Simulation summary

Calculations on SnSi₄C₂Ge₃ (#8) with r²SCAN+D3(BJ)-ATM yield a mean density of states in a window of roughly ±0.4 eV centred on EF of 0.046 states/eV per atom.

With PBEsol, we obtain for ZrYB₄ (#71) a mean density of states in a window of roughly ±0.4 eV centred on EF of 0.217 states/eV per atom.

With PBE, we obtain for a neutral Nb vacancy (6-fold site) in TaNbN2 (P31m) (36-atom cell) a mean density of states in a window of roughly ±0.4 eV centred on EF of 0.213 states/eV per atom.

Calculations on a neutral C-site vacancy (V_C) (next to 6 Ta) in NbTa₂C₃ (#164) (24 atoms per supercell) with optB88-vdW yield a mean density of states in a window of roughly ±0.4 eV centred on EF of 0.369 states/eV per atom.

With PBEsol, we obtain for Ti₂ZrHf₂N₅ (#44) a mean density of states in a window of roughly ±0.4 eV centred on EF of 0.364 states/eV per atom.

Calculations on mackinawite (FeS) (#129) with rVV10 yield a mean density of states in a window of roughly ±0.4 eV centred on EF of 0.613 states/eV per atom.

With PBE, we obtain for Au substituting for Co (site 2 of 2) in Co4NiSi10 (P-1) (1 in 8) a mean density of states in a window of roughly ±0.4 eV centred on EF of 0.245 states/eV per atom.

With r2SCAN, we obtain for a Ru substitutional on Ir (Ru_Ir) in pyrite-type IrS₂ (1/8 substitution) (remark: doubtful) a mean density of states in a window of roughly ±0.4 eV centred on EF of 0.612 states/eV per atom.

Calculations on neutral N on the C site (N_C) in Zr₄CN (#65) (24 atoms per supercell) with PBE yield a mean density of states in a window of roughly ±0.4 eV centred on EF of 0.568 states/eV per atom.

With AM05, we obtain for Ti4Pt12Si15Ge (Cm) a mean density of states in a window of roughly ±0.4 eV centred on EF of 0.499 states/eV per atom.

Calculations on SnMoSe4 (P-6m2) with PBE+D3(BJ) yield a mean density of states in a window of roughly ±0.4 eV centred on EF of 0.295 states/eV per atom.

Calculations on a neutral Ir-site vacancy (V_Ir) (site 3 of 3) in PtIrSi₂ (#8) (32 atoms per supercell) with PBEsol yield a mean density of states in a window of roughly ±0.4 eV centred on EF of 0.191 states/eV per atom.

With PBE, we obtain for neutral Li on the Ga site (Li_Ga) in GaAg₂Li (#225) (32 atoms per supercell) a mean density of states in a window of roughly ±0.4 eV centred on EF of 0.265 states/eV per atom.

With PBE, we obtain for Fe2S3 (R-3c) a mean density of states in a window of roughly ±0.4 eV centred on EF of 0.715 states/eV per atom.

Calculations on Nb substituting for W in WGeSi (I4mm) (1 in 9) with PBEsol yield a mean density of states in a window of roughly ±0.4 eV centred on EF of 0.227 states/eV per atom.

With PBEsol, we obtain for neutral Sn on the Au site (Sn_Au) in delta-SnAu (#194) (32 atoms per supercell) a mean density of states in a window of roughly ±0.4 eV centred on EF of 0.379 states/eV per atom.

Calculations on Mo₂WTa₃ (#38) with r2SCAN yield a mean density of states in a window of roughly ±0.4 eV centred on EF of 0.664 states/eV per atom.

With LDA, we obtain for a Zr substitutional on Hf (Zr_Hf) (next to 5 C and 1 N) in Hf₆C₅N (#12) (doped with 16.7% zirconium) a mean density of states in a window of roughly ±0.4 eV centred on EF of 0.154 states/eV per atom.

With r²SCAN+SOC, we obtain for Nb₃S₄ (#176) a mean density of states in a window of roughly ±0.4 eV centred on EF of 0.415 states/eV per atom.

Calculations on AlInAsSb (#160) with PBE+D3 yield a mean density of states in a window of roughly ±0.4 eV centred on EF of 0.070 states/eV per atom.

With PBEsol, we obtain for RhAg3 (Cmmm) a mean density of states in a window of roughly ±0.4 eV centred on EF of 0.671 states/eV per atom.

Calculations on a Pb substitutional on Ti (Pb_Ti) in TiZrN₂ (#123) (1/8 substitution) with LDA yield a mean density of states in a window of roughly ±0.4 eV centred on EF of 0.363 states/eV per atom.

Calculations on a C substitutional on N (C_N) (next to 1 Nb and 3 Ti) in TiNbN₂ (#156) (doped with 25% carbon) with r2SCAN yield a mean density of states in a window of roughly ±0.4 eV centred on EF of 0.621 states/eV per atom.

Calculations on TaSi₄C₅ (#156) with GFN1-xTB (tight binding) yield a mean density of states in a window of roughly ±0.4 eV centred on EF of 0.276 states/eV per atom.